Compound	Symmetry	System	Method	Remark	Result
β-Si3N4(0001) with 6.0 OH and 6.0 NH per nm²	-	reaction N-H* + Hf(NMe2)4 → N-Hf(NMe2)3* + HNMe2 (Hf(NMe2)4 = tetrakis(dimethylamido)hafnium) at a full inhibitor layer of bis(dimethylamino)dimethylsilane (bound by SiMe2(NMe2)2 + H* → SiC4H12N* + C2H7N; 2.0 per nm²), less one molecule per cell,, 1.50 nm² cell	ωB97M-V//r2SCAN+rVV10	not checked against measurements; an unconfirmed saddle; other bonds change too; the slab has a lower form	apparent activation energy relative to the separated reactants 0.64 eV; reaction barrier from the adsorbed state 1.84 eV; transition-state energy difference between the inhibited and uninhibited surfaces (inhibited − uninhibited, each at its best site) 1.04 eV
bare Cu2O(111)	-	vacancy left by removing a top Cu atom (originally bonded to 1 O) and putting 1 H in its place, 1.24 nm² cell	RPBE//r2SCAN+rVV10	not checked against measurements; its electronic state is in doubt	change in energy once the other metal atoms can change sites -0.61 eV
vacancy-compensated Sc-doped Pca2₁ HfO2, Sc on 12.5% of cation sites and vacancies on 3.12% of O sites	-	zero stress, single Hf28Sc4O62 SQS, homogeneous polarization switching via the tetragonal phase	LDA	not checked against measurements	polarization switching barrier 49.7 meV per formula unit; energy of the switched state relative to the initial state, with the dopant sites unchanged 24.2 meV per formula unit; P_sp (half the switching charge along c) 45.6 μC/cm²
displacement of 2 H2O from [ZrCl2(H2O)6]²⁺ by Cl⁻ to yield [ZrCl3(H2O)4]⁺ in water	-	-	DLPNO-CCSD(T)/CBS//B3LYP-D4 plus ωB97M-V/SMD solvation with no outer waters	the same calculation in ωB97M-V/SMD missed its lab check; the method's mean absolute error on like measurements is 9.5 log units	log10 of the association constant at 25 °C 11.9
near-interface oxygen vacancy in a-Al2O3/a-InGaZn4O7	-	0.2 Å deep in the a-Al2O3 layer measured from interface 1, bonded to 1 Al, 1 Ga and 2 Zn	r²SCAN	one site in one model; a metastable level in HSE06; a nearby site is lower; a lower state of another sort isn't counted; not converged with the cell's size; the same calculation in HSE06 missed its lab check	E(+1/0) − E_V, with E_V of amorphous InGaZn4O7 1.25 eV
hydroxylated α-cristobalite SiO2(101) surface with a single-silanol density of 4.9 OH/nm²	-	etch step (*NH)2(*O)SiF + HF(g) + HF(g) → (*NH)(*O)SiF2···*NH2 + HF(g) (HF adding across the Si-N back bond, with a second HF as the proton's relay; NH in place of two of the site's O neighbours), 1.63 nm² surface cell	HSE06-D3(BJ)//r2SCAN+rVV10	not checked against measurements; a better way to the gas may need less	desorption energy (E_des) of the gas-phase product 0.61 eV
Ru at the Σ9 symmetric tilt boundary with GB plane (114) and tilt axis [1-10] in bcc Mo	-	1 solute atom per 0.84 nm²	r²SCAN	this method missed its lab check	E_seg at the most favorable segregation site, relative to a substitutional site in bulk Mo (negative if bound) -1.17 eV
gas-phase dissociative electron attachment e⁻ + Rh(hfac)(CO) → Rh(CO) + hfac⁻	-	hfac: hexafluoroacetylacetonato	PBE0-D3(BJ)//ωB97X-D3(BJ)	not checked against measurements	thermodynamic energy threshold E_thr at 0 K -0.31 eV
a 6-atom Al cluster on TiN(111), with a full layer of NH in the places of the next N	-	lowest heaped or upright form	r2SCAN+rVV10	an idealized termination	minimum Al-Al interatomic distance in the cluster 2.50 Å; min. distance to a surface nitrogen atom 1.89 Å; cluster net spin magnetic moment from Hirshfeld analysis 0.6 Bohr magnetons; energy to detach the cluster from the support with its shape held frozen (positive if bound) 8.45 eV
Ca-substituted perovskite BaZrO3 (6 Ca on Ba sites per 8 formula units)	-	one quasi-random realization, no residual stress	LDA	not checked against measurements; the perovskite cell's tilts and polarity may come from its cation order	excess energy over a mechanical mixture of 0.25 perovskite BaZrO3 and 0.75 perovskite CaZrO3 129.6 meV per formula unit
gas-phase electron-impact dissociative ionization NbOF + e⁻ → O⁺ + NbF + 2e⁻	-	-	PBE0-D3(BJ)//ωB97X-D3(BJ)	not checked against measurements	thermodynamic energy threshold E_thr at 0 K 21.09 eV
aqueous cleavage of the Si-C bond of SiF-CH2 at a corner of the cage Si4(CH2)6, whose other corners bear H (a cluster model of SiC) by HF2⁻	-	1 M etchant, 3 more waters treated explicitly, associative channel	LC-ωPBE-D3(BJ)/SMD//B3LYP-D4	this method missed its lab check; the change with temperature is unreliable	base-10 logarithm of the per-bond Eyring rate in s⁻¹ at 80 °C and an etchant concentration of 1 mol L⁻¹ -14.8
clean AlN(10-10)	-	surface N atom (bonded to 3 Al, and to Hf of the adsorbate; level with the adsorbate-free surface's top heavy atom; one of 2 alike) beside intact adsorbed HfCl4, at a coverage of 1.08/nm²	PBEsol ΔSCF on r2SCAN+rVV10 geometries	its lab check passed, but had no case like this	N 1s binding energy (referenced to the vacuum level of the adsorbate-free surface, calibrated to one measured line) 401.64 eV; ΔBE(N 1s) vs. the substrate peak 0.29 eV
cubic Cu	Fm-3m, no. 225	diffusion of interstitial C	PBEsol on rescaled r2SCAN geometries	the same calculation in r2SCAN missed its lab check on diffusivities	migration barrier for 3D diffusion without ZPE correction 1.21 eV; 3D diffusion barrier with r2SCAN zero-point correction 1.17 eV
a-InGaZnO4 (cooling rate 270 K/ps)	-	O atom (bonded to 1 In, 1 Ga and 1 Zn; to 2 In, 1 Ga and 1 Zn without the defect; 3.58 Å from the defect) at an O vacancy holding two H (charge +2; as one H on metal and a hydroxyl; the missing O was bonded to 2 Ga and 1 Zn; nearest metals Ga at 1.8 Å, Zn at 1.9 Å, Ga at 2.4 Å, In at 2.8 Å and Zn at 3.6 Å)	HSE06 on r2SCAN geometries	such values missed their lab check; a learned potential made the glass; includes a lasting rearrangement of the glass	¹⁷O quadrupole coupling constant (C_Q) 4.56 MHz
ZnO	-	point defect Sn_Zn, charge +1, spin 1/2, about C3v symmetry, nucleus: O with 4 Zn at 1.97 to 2.02 Å, 3.17 Å from the atom with the most spin	r2SCAN on HSE06 geometries	probably depends on the cell's size	nuclear quadrupole coupling constant of ¹⁷O 0.22 MHz; Voronoi spin population of the atom 0.015 electrons
wurtzite-type Al0.83Sc0.17N with gadolinium substituted on 8.33% of the cation sites	-	zero stress, one Al36Sc8Gd4N48 special quasirandom structure (SQS)	PBEsol	the same calculation in r2SCAN+rVV10 missed its lab check	high-frequency dielectric constant perpendicular to the c axis 5.35; out-of-plane optical dielectric constant (parallel to c) 5.59
hydroxylated m-ZrO2(-111) with 4.5 bridging OH/nm²	-	reaction O-H* + HfCp(OMe)3 → O-Hf(C5H5)(OMe)2* + MeOH (HfCp(OMe)3 = (cyclopentadienyl)trimethoxohafnium), 1.33 nm² supercell, gas pressure 10 Pa	transition-state theory on optB88-vdW//r2SCAN+rVV10	r2SCAN+rVV10 missed its lab check on sticking probabilities; a lower path may exist; includes a rearrangement of the surface; with estimated vibrations	log10(k/s⁻¹) from the adsorbed state at 250 °C 2.1
aqueous conversion of [WO(O2)(OH)2(H2O)2] (distorted pentagonal bipyramidal, singlet, ligand bound by 2 O) to [WO(O2)(OH)2(H2O)] (octahedral, singlet, ligand bound by 2 O)	-	balanced by liquid water; ligand, in any protonation state: peroxide	ωB97M-V/SMD//B3LYP-D4 with no outer waters	not checked against measurements	standard Gibbs free energy change at 25 °C 4.5 kJ mol⁻¹
MoN	Pnma	H trapped at a vacancy of N, H next to 6 Mo	r²SCAN	rough, from a coarse k-mesh	relaxation volume -1.0 Å3
CH2NH2* → CHNH2* + H* on the Mo/Si-terminated (110) surface of tetragonal MoSi2	-	-	r2SCAN+rVV10//rev-vdW-DF2	not checked against measurements	surface reaction energy ΔE, each adsorbate in its own cell 0.13 eV
orthorhombic Ru8La3B6	Fmmm, no. 69	r2SCAN-relaxed structure, a < b < c	r2SCAN + SOC + Boltzmann transport with a constant mean free path	not checked against measurements	orbital MR (B ⊥ I, Bλ = 100 T nm, three-axis average) 3.1 %; orbital MR (B ⊥ I, Bλ = 1000 T nm, three-axis average) 63 %; ordinary (orbital) longitudinal magnetoresistance averaged over three axes at a field–mean-free-path product of 100 T nm 1.1 %; ordinary (orbital) longitudinal magnetoresistance averaged over three axes at a field–mean-free-path product of 1000 T nm 16 %
the gas-phase dissociative ionization e⁻ + ZnHF → ZnH⁺ + F + 2 e⁻	-	-	CCSD(T)//ωB97X-D3(BJ)	not checked against measurements	thermodynamic energy threshold E_thr at 0 K 13.40 eV
CO on an isolated monolayer of WS2	-	associative (non-dissociative) adsorption at 0.72 nm⁻²	r2SCAN+rVV10	not checked against measurements	energy of adsorption, negative when adsorption is favorable -0.10 eV
gas-phase reaction [InBr3]2 → 2 InBr3	-	-	ωB97M(2)//PBE0-D3(BJ)	-	heat of dissociation at 298 K 114.1 kJ mol⁻¹
In2O3 (amorphous)	-	In atom (bonded to 5 O at 2.06 to 2.21 Å), non-defective cell, melt-quench realization 3	HSE06 on r2SCAN geometries	such values missed their lab check, which had only other elements; a learned potential made the glass	indium-115 quadrupolar coupling C_Q -239 MHz
GaN	-	As_N–v_N center, charge 0, spin 1/2, about Cs symmetry, nucleus: Ga with 4 N at 1.94 to 1.96 Å, 5.56 Å from the atom with the most spin, mean of 2 alike	HSE06	the isotropic part lacks core polarization	isotropic hyperfine parameter a(⁶⁹Ga) 33.8 MHz; dipolar hyperfine coupling T(⁶⁹Ga) (A∥ = A_iso + 2T) 1.71 MHz
amorphous In-Ga-O with In:Ga = 1:1	-	In atom (with a share of the trapped electrons; neighbours O at 2.11, 2.20, 2.27 and 2.41 Å; nearest metal In at 2.93 Å; 3.32 Å from the defect) at interstitial H (charge -1; as a hydroxyl; nearest metals Ga at 2.5 Å, In at 2.6 Å, Ga at 2.8 Å, In at 3.2 Å and In at 3.3 Å)	HSE06 on r2SCAN geometries	such values missed their lab check, which had only other elements; a learned potential made the glass; metals trap two of the electrons, and in HSE06 such forms are almost never as stable as charge +1	indium-115 quadrupolar coupling C_Q 319 MHz; quadrupole asymmetry parameter η 0.10
Si-N bond breaking by H2O (aqueous, Si3N4 cluster model Si(NH2)3-NHSiF3)	-	microsolvated by 3 additional waters, in pure water, associative channel	r2SCAN-D4/SMD//B3LYP-D4	this method missed its lab check; probably overstates the barrier, as another protonated group would leave first; ωB97M-V's Si-N barriers are far below those from measured etch rates	Gibbs energy of activation at 25 °C taken as the largest increase from the reactants or any preceding minimum on or off the reaction path 91.6 kJ mol⁻¹; common logarithm of the transition-state theory (TST) rate per bond per second in pure water at 25 °C -3.3
InMe3 adsorbed on Si0.5Ge0.5(100)-(2×1), with one Cl on each dimer atom	-	coverage 0.82 per nm², reacted: split into InCH3Cl (with Cl from the surface, on Si) and C2H6 (unbound), 2 In-C bonds opened and 1 C-C bond formed	rev-vdW-DF2//r2SCAN+rVV10	not checked against measurements; one random arrangement of the alloy; other products may be lower	energy of reactive adsorption from the gas phase, negative for exothermic adsorption -1.72 eV
substitutional W at the Al site of the Σ5 (310)[001] symmetric tilt grain boundary in CsCl-type RuAl	-	preferred segregation site, areal solute density 1/0.84 nm⁻²	r²SCAN	-	nearest Ru neighbor distance of the W solute 2.55 Å; nearest Al neighbor distance of the W solute 2.84 Å; net atomic charge of the W solute (Bader) 0.89 e; Voronoi atomic volume of segregated W 13.6 Å3
CH4* → CH3* + H* on the Si-terminated Mo3Si(110) surface	-	-	r2SCAN+rVV10//rev-vdW-DF2	the same calculation in rev-vdW-DF2 missed its lab check; the barrier may be too low, as DFT didn't follow the whole path	transition-state energy relative to the adsorbed reactant 1.12 eV; transition-state energy referenced to the vapour-phase reactant 0.95 eV